| formula | functional | remark | result |
|---|---|---|---|
| P63mc BeO(10-10) on P4/mmm TiAl(001) | r2SCAN+rVV10 | this method missed its lab check | total (electronic + ionic) dielectric constant of the film's bulk phase along the interface normal 6.71; bulk-crystal electronic permittivity of the film material in the film's out-of-plane direction 2.95 |
| Ag(001) on MgSiN2(010) (β-NaFeO2 structure) | r2SCAN+rVV10 | this method failed its lab check | work of separation 0.97 J/m²; work of adhesion (limited to the metal's work of cohesion) 0.97 J/m²; equilibrium contact angle 104 deg |
| LiI (110) covered by Ba3SiO5 (112) | r2SCAN+rVV10 with HSE06 band edges | - | valence band offset ΔE_v (positive if lower in LiI) 0.48 eV; conduction band offset ΔE_c (positive if lower in LiI) 0.46 eV |
| Zn0.25Mg0.75S/MgS on GaAs(001) | HSE06 + SOC | - | conduction band offset ΔE_c (positive if lower in Zn0.25Mg0.75S) 0.159 eV; valence band offset ΔE_v (positive if lower in MgS) 0.320 eV; theoretical band gap E_g of Zn0.25Mg0.75S 4.055 eV; theoretical band gap E_g of MgS 4.534 eV |
| I4/mcm Zr2Ni(211) on P42/mnm ZnSb2O6(100) | r2SCAN+rVV10 | - | shortest nearest-neighbour distance across the interface 1.95 Å; interface dipole potential -2.08 eV |
| amorphous Al2O3–Ti3Ta interface | r2SCAN | a learned potential made the glass | vacuum WF of the gate electrode with the dielectric removed 3.632 eV; rigid work of separation 3.826 J/m² |
| LuPd (100) contact on Zn2V2O7 (111) | r2SCAN+rVV10 with HSE06 band edges | this method failed a lab check: a barrier's change between two metals on one substrate | E_c − E_F at the interface 0.38 eV; E_F − E_v at the interface 3.07 eV |
| MnF2 (100) covered by ScAlN2 (010) [wurtzite (10-10)] | r2SCAN+rVV10 with HSE06 band edges | - | valence band offset ΔE_v (positive if lower in MnF2) 0.72 eV; conduction band offset ΔE_c (positive if lower in MnF2) 0.11 eV |
| amorphous ZrO2–crystalline Re3Zr interface, interfacial oxygen 4.5 nm⁻² | r2SCAN | a learned potential made the glass; this method failed its lab check | effective work function (EWF) 3.940 eV |
| Ni3Sn4 (100) deposited on BaCu4S3 (010) | r2SCAN+rVV10 | - | shortest nearest-neighbour distance across the interface 2.15 Å; interface dipole potential 1.74 eV |
| P3121 Te(10-10) on P-1 HfZrO4(110) [baddeleyite (110)] | r2SCAN+rVV10 with HSE06 band edges | - | valence band offset ΔE_v (positive if lower in HfZrO4) 2.46 eV; conduction band offset ΔE_c (positive if lower in HfZrO4) -2.50 eV |
| Cu (110) deposited on InAs (110) | r2SCAN+rVV10 | - | shortest nearest-neighbour distance across the interface 2.45 Å; interface dipole potential 0.22 eV |
| P42/mnm MgF2(100) on Fm-3m NiSi2(110) | r2SCAN+rVV10 | this method missed its lab check | total (electronic + ionic) dielectric constant of the film's bulk phase along the interface normal 5.29; bulk-crystal electronic permittivity of the film material in the film's out-of-plane direction 1.96 |
| Ni(001) on Y2SiO5(−111) (X2 oxyorthosilicate structure) | r2SCAN+rVV10 with HSE06 band edges | - | E_c − E_F at the interface 2.79 eV |
| MgAl2Se4 (0001) covered by Ca3GeO (110) | r2SCAN+rVV10 with HSE06 band edges | - | valence band offset ΔE_v (positive if lower in MgAl2Se4) 2.10 eV; conduction band offset ΔE_c (positive if lower in MgAl2Se4) 0.75 eV |
| HfRu (110) contact on TiO2 (101) [I41/amd] | r2SCAN+rVV10 with HSE06 band edges | this method failed a lab check: a barrier's change between two metals on one substrate | E_c − E_F at the interface 0.13 eV; E_F − E_v at the interface 3.46 eV |
| CdSiAs2 (101) covered by ZnSnP2 (101), fit 2 | HSE06 | not checked against measurements | valence band offset ΔE_v (positive if lower in CdSiAs2) -0.19 eV; conduction band offset ΔE_c (positive if lower in CdSiAs2) 0.07 eV |
| ferroelectric orthorhombic ZrO2 (110) deposited on Pd (111) | r2SCAN+rVV10 | this method missed its lab check | electronic contribution to the film's out-of-plane dielectric constant 5.12 |
| Ir(111) on B-ended ReB2(0001) (rhenium diboride structure) | r2SCAN+rVV10 | - | work of separation 4.12 J/m²; work of adhesion (limited to the metal's work of cohesion) 4.12 J/m²; equilibrium contact angle 65 deg; film–substrate separation 1.36 Å |
| C-type Pr2O3 (110) covered by Gd2O3 (110) | r2SCAN+rVV10 with HSE06 band edges | 4f levels left out | valence band offset ΔE_v (positive if lower in Pr2O3) -0.06 eV; conduction band offset ΔE_c (positive if lower in Pr2O3) 0.28 eV |
| Ag (111) deposited on Hf-terminated aluminium diboride-structured HfB2 (0001) | r2SCAN+rVV10 | - | work of separation 3.35 J/m²; work of adhesion (limited to the metal's work of cohesion) 2.48 J/m²; equilibrium contact angle 0 deg; film–substrate separation 2.53 Å |
| SrO2 (001) deposited on MgCN2 (01-12) | r2SCAN+rVV10 | - | work of separation 0.40 J/m²; shortest nearest-neighbour distance across the interface 2.56 Å; interface dipole potential -0.15 eV |
| Ge (110) contacted by Ru2B3 | r2SCAN | - | areal energy density of the interface 1.34 J/m² |
| amorphous ZrO2–crystalline MgMo interface, interfacial oxygen 2 nm⁻² | r2SCAN | a learned potential made the glass; this method failed its lab check | effective work function (EWF) 3.404 eV |
| HfB2 (11-20) deposited on HfH2 (101) | r2SCAN+rVV10 | - | work of separation 4.33 J/m²; shortest nearest-neighbour distance across the interface 1.99 Å; work function difference (HfB2 minus HfH2) 0.79 eV |
| WP2 (010) deposited on CuGaS2 (101) | r2SCAN+rVV10 | this method failed a lab check: work of separation | work of separation 0.91 J/m² |
| Os (0001) deposited on zircon-structured YVO4 (110) | r2SCAN+rVV10 | - | film–substrate separation 1.79 Å |
| amorphous Ba0.6Y0.4O1.2 gate dielectric on SiGe3 | dielectric-dependent PBE0 | a learned potential made the glass; this method failed its lab check | theoretical insulator band gap 4.424 eV |
| Si (110) contacted by VGe2 | r2SCAN with HSE06 band edges | - | E_c − E_F at the interface 0.33 eV; E_F − E_v at the interface 0.79 eV |
| Pnma Ir3Si4(100) on Cmcm CaSO4(001) | r2SCAN+rVV10 | - | shortest nearest-neighbour distance across the interface 1.83 Å; interface dipole potential 1.49 eV |
| LaMg (110) deposited on PtSn2 (110) | r2SCAN+rVV10 | - | work of separation 2.05 J/m²; shortest nearest-neighbour distance across the interface 2.75 Å; work function difference (LaMg minus PtSn2) -1.11 eV |
| BaF2 (110) deposited on single-layer HfS2 | r2SCAN+rVV10 | an idealized interface; this method failed its lab check | inverse interface capacitance (electronic response only) 9.5 m²/F; frozen-ion interfacial contribution to the equivalent oxide thickness 3.3 Å |